We ran r2SCAN+rVV10 on Cr₂Se₂BrCl (Pmm2) and found that its volume is 22.5 Å³ per atom.

We ran r²SCAN on YTaO₈Te₂ (Cmce) and found that its elastic constant (C11) is 238 GPa, its elastic constant (C12) is 56.2 GPa, its elastic constant (C13) is 33.6 GPa, its elastic constant (C22) is 174 GPa, its elastic constant (C23) is 37.3 GPa and its elastic constant (C33) is 105 GPa.